Task: estimate the r2SCAN on r2SCAN+rVV10 geometries result for intact adsorbed CoCp(CO)2 on O-covered Mo(110) (0.50 ML, threefold sites, 2×1) (θ = 0.89 nm⁻²).
Answer: work function with the adsorbate present 4.32 eV